With WC, we obtain for VMo3Ru4 [P-6m2, No. 187] a DOS near EF (about ±0.2 eV) of 1.111 states/eV per atom, an electron spin polarization in an energy window around EF of -2.35 % and a largest local magnetic moment (spin contribution) of 0.531 μB.

With DFT-r2SCAN, we obtain for Mg2Zn2STeSe2 [Pmm2] an average volume per atom of 25 Å3/atom.

Calculations on RbLiMgS2 [I-4m2] with DFT-PBEsol yield a directionally averaged long-wavelength refractive index of 1.961 and an optical birefringence (extraordinary minus ordinary) of -0.071.

With DFT-PBEsol, we obtain for Ba3CaTe4 [Cmmm, No. 65] ((001) biaxial strain, ε = +1%) a frequency of the lowest Γ-point optical mode (negative values denote imaginary frequencies) of 42.04 cm-1, an orientationally averaged electronic relative permittivity εr,∞ of 6.416 and a directionally averaged long-wavelength refractive index of 2.533.

Calculations on Mg2CdZn3Te6 [P3m1, No. 156] with mTASK yield a me* of 0.20 m0.

Calculations on CaLaRu2Sn2 [P4mm, No. 99] ((001) biaxial strain, ε = +1.5%) with MACE-MPA-0 (machine-learned potential) yield a frequency of the lowest Γ-point optical mode (negative values denote imaginary frequencies) of 71.97 cm-1.

With HISS, we obtain for Be4Te3Se [Amm2, No. 38] ((010) biaxial strain, ε = +2%) an average volume per atom of 22 Å3/atom.

With DFT-HSE06, we obtain for CaAu2Si [R-3m, No. 166] an E_f of -0.4 eV per atom.